crystal, system, functional, remark, result
dissociation of adsorbed CoCl2 into adsorbed CoCl and adsorbed Cl on the Si-terminated (111) surface of CoSi2 precovered with 9.0 Cl per nm², periodic surface cell of 1.12 square nanometres, harmonic transition-state theory on rev-vdW-DF2, "this method missed its lab check on clean surfaces' barriers; the surface itself rearranges; the layer rearranges into a higher form than its reference, and a lower one may exist; the saddle has no imaginary mode on a rigid slab; may include a further rebuilding of the surface; the saddle is mainly another motion than the bond's breaking", "lg(k_rev/s⁻¹) at 300 °C, site-normalised, unit coverages 6.9"
elementary step cyclo[C(CH3)(NCH3)N(CH3)Si]* → SiN(C(CH3)(NCH3))(CH3)* on the Ni(111) surface, -, harmonic transition-state theory on RPBE//rev-vdW-DF2, the saddle has no imaginary mode on a rigid slab, log10 k_r (s⁻¹) for the reverse reaction at 300 °C 0.5
"transfer of one hydrogen atom from HCOOH* to the surface, leaving COOH*, on Rh(111) initially covered with 1.9 EtCp groups/nm²", periodic surface cell of 1.57 square nanometres, harmonic transition-state theory on RPBE//rev-vdW-DF2, -, "lg(k_rev/s⁻¹) at 300 °C, site-normalised, unit coverages 2.1"
the reaction SiH2Cl2* → SiHCl2* + H* on Si-terminated C54-TiSi2(111) precovered with 1.7 C6H6 per nm², 1.82 nm² cell, harmonic transition-state theory on optB88-vdW//rev-vdW-DF2, the same calculation in rev-vdW-DF2 missed its lab check on clean surfaces' barriers, "lg(k_rev/s⁻¹) at 300 °C, site-normalised, unit coverages 7.8; base-10 logarithm of the reaction probability per incident gas molecule at 300 °C, if not blocked by the layer 0.0"
fluorine-assisted abstraction NH3* + F* → NH2* + HF* on Mo(321) precovered with 10.8 F per nm², periodic surface cell of 1.11 square nanometres, harmonic transition-state theory on optB88-vdW//rev-vdW-DF2, the same calculation in rev-vdW-DF2 missed its lab check on clean surfaces' barriers, "lg(k_rev/s⁻¹) at 300 °C, site-normalised, unit coverages 8.4"
dissociation of SiH3N(C(CH3)(NCH(CH3)2))(CH(CH3)2)* into SiH2N(C(CH3)(NCH(CH3)2))(CH(CH3)2)* and H* on the Cu(111) surface, -, harmonic transition-state theory on RPBE//rev-vdW-DF2, -, "lg(k_rev/s⁻¹) at 300 °C, site-normalised, unit coverages 5.7; reactive sticking coefficient at 300 °C (log10) -17.8"
reaction Ru(Me-amd)(CO)* → Ru(CO)* + Me-amd* on Ru(10-15) precovered with 11.8 O per nm², "1.35 nm² cell, Me-amd: N,N'-dimethylacetamidinate", harmonic transition-state theory on r2SCAN+rVV10//rev-vdW-DF2, "the same calculation in rev-vdW-DF2 missed its lab check on clean surfaces' barriers; the layer rearranges into a higher form than its reference, and a lower one may exist; the saddle has no imaginary mode on a rigid slab; the search may have missed a lower arrangement of the layer; DFT didn't follow the whole path", "lg(k_rev/s⁻¹) at 300 °C, site-normalised, unit coverages -12.2"
the reaction Ir(cyclo[CH2CHCHCHCHCH])(MeCp)* → Ir(MeCp)* + cyclo[CH2CHCHCHCHCH]* on Ir(100), -, harmonic transition-state theory on optB88-vdW//rev-vdW-DF2, "the same calculation in rev-vdW-DF2 missed its lab check on barriers; the barrier may be too low, as DFT didn't follow the whole path", "lg(k_rev/s⁻¹) at 300 °C, site-normalised, unit coverages -0.5"
"SiHCl3* → SiHCl2* + Cl* on Br-precovered, Si-terminated Mo3Si(110) (7.4 Br/nm²)", periodic surface cell of 1.35 square nanometres, harmonic transition-state theory on rev-vdW-DF2, "this method missed its lab check on clean surfaces' barriers; an adsorbed state may be short-lived; the barrier may be too high, as the path starts above the reactants' lowest state; the layer rearranges into a higher form than its reference, and a lower one may exist; a lower path may have been missed", "lg(k_rev/s⁻¹) at 300 °C, site-normalised, unit coverages 8.4"
the reaction Si3H8* → SiH3SiH2* + SiH3* on Ni-terminated δ-Ni2Si(100) (axes b < a < c) precovered with 5.7 Cl per nm², 1.05 nm² cell, harmonic transition-state theory on r2SCAN+rVV10//rev-vdW-DF2, "the same calculation in rev-vdW-DF2 missed its lab check on clean surfaces' barriers; the layer rearranges into a higher form than its reference, and a lower one may exist; an adsorbate has partly split; only an estimate, as no saddle converged", "lg(k_rev/s⁻¹) at 300 °C, site-normalised, unit coverages -8.7"
the reaction SiCl3* → SiCl2* + Cl* on Mo/Si-terminated tetragonal MoSi2(110), -, harmonic transition-state theory on optB88-vdW//rev-vdW-DF2, the same calculation in rev-vdW-DF2 missed its lab check on barriers, "lg(k_rev/s⁻¹) at 300 °C, site-normalised, unit coverages 10.9"
the reaction Al(N(CH3)2)2(Cp)* → Al(N(CH3)2)2* + (Cp)* on Al/Ru-terminated RuAl(110), -, harmonic transition-state theory on rev-vdW-DF2, this method missed its lab check on barriers, "lg(k_rev/s⁻¹) at 300 °C, site-normalised, unit coverages 7.3; reactive sticking coefficient at 300 °C (log10) 0.0"